Computed values

compound & system & functional & remark & ¹⁷O quadrupolar coupling constant C_Q [MHz] \\
\hline
amorphous multicomponent oxide with In, Ga and Zn cations in a mole ratio of 2:3:1 & O atom (bonded to 2 In, 1 Ga and 1 Zn; 2.88 Å from the defect) at an O vacancy (charge 0; the missing O was bonded to 1 In and 2 Ga; nearest metals Ga at 1.6 Å, In at 1.7 Å, Ga at 2.2 Å, Zn at 2.9 Å and In at 3.1 Å) & LAK on r2SCAN geometries & such values missed their lab check; a learned potential made the glass; the sign means little, as η is near 1 & 2.06 \\
amorphous In-Ga oxide (In:Ga = 1:2) & O atom (bonded to 1 In and 3 Ga at 1.89 to 2.45 Å), defect-free, quenched sample 7 & LAK on r2SCAN geometries & such values missed their lab check; a learned potential made the glass & 3.10 \\
amorphous indium-gallium oxide (3:1 In:Ga) & O atom (bonded to 2 In and 1 Ga; 2.73 Å from the defect) at an O vacancy (charge +2; the missing O was bonded to 3 In; nearest metals In at 2.5 Å, In at 2.6 Å, In at 2.9 Å, Ga at 3.1 Å and In at 3.2 Å) & HSE06 on r2SCAN geometries & such values missed their lab check; a learned potential made the glass; includes a lasting rearrangement of the glass & 6.14 \\
amorphous multicomponent oxide with In, Ga and Zn cations in a mole ratio of 5:1:6 & O atom (bonded to 1 In, 1 Ga and 1 Zn; 2.98 Å from the defect) at an O vacancy (charge +2; the missing O was bonded to 2 In and 2 Zn; nearest metals Zn at 2.2 Å, In at 2.2 Å, Zn at 2.6 Å, In at 2.6 Å and Ga at 3.3 Å) & LAK on r2SCAN geometries & such values missed their lab check; a learned potential made the glass & 4.69 \\